DFT results

1. ZB GaAs, defect pair of an O-on-As substitution and H in an interstitial position, charge +1, spin 1/2, about Cs symmetry, nucleus: As with 4 Ga at 2.45 Å, 6.09 Å from the atom with the most spin, mean of 2 alike: hybrid DFT (HSE06) (remark: this charge is never the stable one) ∫(ρ↑ − ρ↓) dV over the atom's Voronoi cell 0.017 electrons, atomic s spin population ρs (PAW sphere) 0.002 electrons, p-orbital spin population in the atom's PAW sphere 0.009 electrons
2. ordered Hf0.5Zr0.5O2 (#7), defect pair of a F-on-O substitution and a N-on-O substitution, polar orthorhombic phase, Hf and Zr in alternate (001) planes, charge -1, spin 1/2, on the O site with 1 Hf and 2 Zr at a mean 2.11 Å and the O site with 2 Hf and 2 Zr at a mean 2.19 Å, about C1 symmetry, nucleus: Hf with 7 O at 2.06 to 2.23 Å, 3.38 Å from the atom with the most spin: hybrid DFT (HSE06) ∫(ρ↑ − ρ↓) dV over the atom's Voronoi cell 0.019 electrons, atomic s spin population ρs (PAW sphere) 0.001 electrons, d-orbital spin population in the atom's PAW sphere 0.018 electrons
3. diamond-cubic Ge, substitutional Fe, at the measured lattice, charge -2, spin 2, about D2d symmetry, nucleus: Ge with 4 Ge at 2.45 Å, 7.99 Å from the atom with the most spin, mean of 8 alike: DD-PBE0 on HSE06 geometries ∫(ρ↑ − ρ↓) dV over the atom's Voronoi cell 0.008 electrons
4. monoclinic HfO2 (#14), defect pair of a Ta-on-Hf substitution and a Zr-on-Hf substitution, charge 0, spin 1/2, about C1 symmetry, nucleus: Hf with 7 O at 2.04 to 2.25 Å, 3.42 Å from the atom with the most spin: PBEsol on HSE06 geometries ∫(ρ↑ − ρ↓) dV over the atom's Voronoi cell 0.013 electrons
5. 4H-SiC, defect pair of a vanadium-on-Si substitution and a vacant C site, 4H polytype, charge -2, spin 1/2, on the hexagonal site of C and the quasi-cubic site of Si, about Cs symmetry, nucleus: V with 3 C at 2.12 to 2.26 Å and 3 Si at 2.49 to 2.59 Å, part of the defect and with the most spin: r²SCAN on HSE06 geometries ∫(ρ↑ − ρ↓) dV over the atom's Voronoi cell 1.109 electrons
6. c-In2O3, Au-on-In substitution, charge +1, spin 1/2, on the In site with 6 O at a mean 2.18 Å, about Ci symmetry, nucleus: Au with 6 O at 2.03 to 2.27 Å, part of the defect and with the most spin: r²SCAN on HSE06 geometries (remark: this charge is never the stable one) ∫(ρ↑ − ρ↓) dV over the atom's Voronoi cell 0.373 electrons
7. Si2N2O (Cmc21), Al on Si's site next to Al on Si's site, charge +1, spin 3/2, about C1 symmetry, nucleus: Si with 1 O at 1.61 Å and 3 N at 1.70 to 1.77 Å, 3.51 Å from the atom with the most spin: DD-PBE0 on HSE06 geometries ∫(ρ↑ − ρ↓) dV over the atom's Voronoi cell -0.003 electrons
8. rutile SnO2, Os-on-Sn substitution, charge +1, spin 3/2, about D2h symmetry, nucleus: Sn with 6 O at 2.05 to 2.13 Å, 3.74 Å from the atom with the most spin, mean of 4 alike: r²SCAN on HSE06 geometries ∫(ρ↑ − ρ↓) dV over the atom's Voronoi cell 0.003 electrons
9. rutile TiO2 (#136), Pd-on-Ti substitution, charge +2, spin 1, about Cs symmetry, nucleus: Pd with 6 O at 1.94 to 1.97 Å, part of the defect, 1.94 Å from the atom with the most spin: hybrid DFT (HSE06) (remark: a lower, rearranged state exists) ∫(ρ↑ − ρ↓) dV over the atom's Voronoi cell 0.131 electrons, atomic s spin population ρs (PAW sphere) -0.002 electrons, p-orbital spin population in the atom's PAW sphere -0.005 electrons, d-orbital spin population in the atom's PAW sphere 0.136 electrons, f-projected spin magnetization within the atom's PAW sphere 0.001 electrons
10. InGaZnO4 (indium gallium zinc oxide) (#10), defect pair of a W-on-In substitution and Zn on the Ga site, Ga and Zn ordered in rows, charge +1, spin 1/2, on the In site with 6 O at a mean 2.19 Å, about C1 symmetry, nucleus: W with 6 O at 1.87 to 2.07 Å, part of the defect and with the most spin: r²SCAN on HSE06 geometries ∫(ρ↑ − ρ↓) dV over the atom's Voronoi cell 0.744 electrons
11. β-Si3N4 (#176), defect pair of a C-on-Si substitution and a Mg-on-Si substitution, charge -1, spin 1/2, about C1 symmetry, nucleus: Si with 4 N at 1.68 to 1.75 Å, 3.25 Å from the atom with the most spin: r²SCAN on HSE06 geometries ∫(ρ↑ − ρ↓) dV over the atom's Voronoi cell 0.003 electrons
12. α-Al2O3 (#167), Cr-on-Al substitution, charge +2, spin 1/2, about C1 symmetry, nucleus: Al with 6 O at 1.82 to 2.05 Å, 2.84 Å from the atom with the most spin: DD-PBE0 on HSE06 geometries ∫(ρ↑ − ρ↓) dV over the atom's Voronoi cell 0.004 electrons
13. α-quartz SiO2 (#154), defect pair of a S-on-O substitution and a Sn-on-Si substitution, charge +3, spin 1/2, about C1 symmetry, nucleus: Si with 4 O at 1.57 to 1.75 Å, 2.95 Å from the atom with the most spin: DD-PBE0 on HSE06 geometries ∫(ρ↑ − ρ↓) dV over the atom's Voronoi cell 0.001 electrons
14. zircon-type ZrSiO4, defect pair of a La-on-Zr substitution and a La-on-Zr substitution, charge +2, spin 2, about C2 symmetry, nucleus: Si with 4 O at 1.60 to 1.65 Å, 1.65 Å from the atom with the most spin, mean of 2 alike: PBEsol on HSE06 geometries (remark: the defect's images may have set the spin's place) ∫(ρ↑ − ρ↓) dV over the atom's Voronoi cell -0.006 electrons
15. wurtzite GaN, defect pair of a Mn-on-Ga substitution and a native N interstitial, charge 0, spin 5/2, about C1 symmetry, nucleus: Ga with 4 N at 1.92 to 1.96 Å, 3.13 Å from the atom with the most spin: PBEsol on HSE06 geometries (remark: a state with opposed spins is lower; not HSE06's ground state) ∫(ρ↑ − ρ↓) dV over the atom's Voronoi cell 0.013 electrons
16. zinc-blende Si0.5Ge0.5, defect pair of a Ga-on-Si substitution and a vacant Si site, an ordered alloy, charge 0, spin 1/2, about C1 symmetry, nucleus: Si with 4 Ge at 2.39 to 2.41 Å, 2.4 Å from the atom with the most spin: r²SCAN on HSE06 geometries ∫(ρ↑ − ρ↓) dV over the atom's Voronoi cell 0.040 electrons
17. diamond cubic Si (#227), defect pair of substitutional In and Cr in an interstitial position, charge +1, spin 2, about Cs symmetry, nucleus: Cr with 9 Si at 2.52 to 2.85 Å and 1 In at 2.61 Å, part of the defect and with the most spin: r²SCAN on HSE06 geometries ∫(ρ↑ − ρ↓) dV over the atom's Voronoi cell 3.598 electrons
18. zinc-blende GaP (#216), Cu-on-Ga substitution, charge 0, spin 1, about C3v symmetry, nucleus: Ga with 4 P at 2.34 to 2.37 Å, 3.9 Å from the atom with the most spin, mean of 3 alike: hybrid DFT (HSE06) (remark: sensitive to the k-mesh) ∫(ρ↑ − ρ↓) dV over the atom's Voronoi cell -0.001 electrons, atomic s spin population ρs (PAW sphere) -0.003 electrons, p-orbital spin population in the atom's PAW sphere -0.005 electrons, d-orbital spin population in the atom's PAW sphere 0.006 electrons
19. A-type La2O3, defect pair of an Al-on-La substitution and a Ge-on-La substitution, charge 0, spin 1/2, about C1 symmetry, nucleus: La with 7 O at 2.34 to 2.76 Å, 3.8 Å from the atom with the most spin, mean of 2 alike: DD-PBE0 on HSE06 geometries (remark: this charge is never the stable one) ∫(ρ↑ − ρ↓) dV over the atom's Voronoi cell 0.005 electrons
20. zinc-blende InP (F-43m), Si on In's site next to a vacancy of In, charge -1, spin 1/2, about C1 symmetry, nucleus: Si with 4 P at 2.24 to 2.33 Å, part of the defect, 4.98 Å from the atom with the most spin: hybrid DFT (HSE06) ∫(ρ↑ − ρ↓) dV over the atom's Voronoi cell 0.000 electrons
21. C-type Y2O3, defect pair of a Ge-on-Y substitution and a N-on-O substitution, charge -1, spin 1/2, on the Y site with 6 O at a mean 2.28 Å, about C1 symmetry, nucleus: Y with 5 O at 2.24 to 2.35 Å and 1 N at 2.30 Å, 3.64 Å from the atom with the most spin: hybrid DFT (HSE06) (remark: this charge is never the stable one) ∫(ρ↑ − ρ↓) dV over the atom's Voronoi cell 0.017 electrons, atomic s spin population ρs (PAW sphere) 0.003 electrons, p-orbital spin population in the atom's PAW sphere 0.007 electrons, d-orbital spin population in the atom's PAW sphere 0.018 electrons, f-projected spin magnetization within the atom's PAW sphere 0.001 electrons
22. baddeleyite (ZrO2), defect pair of a Cl-on-O substitution and a Mg-on-Zr substitution, charge -2, spin 1/2, on the O site with 3 Zr at a mean 2.09 Å, about C1 symmetry, nucleus: Zr with 7 O at 2.05 to 2.29 Å, 3.29 Å from the atom with the most spin: PBEsol on HSE06 geometries ∫(ρ↑ − ρ↓) dV over the atom's Voronoi cell 0.046 electrons
23. β-Ga2O3 (#12), defect pair of a Hf-on-Ga substitution and a Mg-on-Ga substitution, charge +1, spin 1/2, on the Ga site with 6 O at a mean 2.00 Å and the Ga site with 6 O at a mean 2.00 Å, about C1 symmetry, nucleus: Hf with 6 O at 1.97 to 2.18 Å, part of the defect, 4.8 Å from the atom with the most spin: r²SCAN on HSE06 geometries ∫(ρ↑ − ρ↓) dV over the atom's Voronoi cell 0.000 electrons
24. cubic diamond (C), substitutional Nb, charge 0, spin 1/2, about D2d symmetry, nucleus: Nb with 12 C at 1.89 to 2.59 Å, part of the defect and with the most spin: hybrid DFT (HSE06) ∫(ρ↑ − ρ↓) dV over the atom's Voronoi cell 0.674 electrons, atomic s spin population ρs (PAW sphere) 0.008 electrons, p-orbital spin population in the atom's PAW sphere 0.002 electrons, d-orbital spin population in the atom's PAW sphere 0.714 electrons